Calculated properties

tetragonal AuFr5PoO2 [P4/mmm] by r2SCAN+rVV10 → calculated Eg 0.75 eV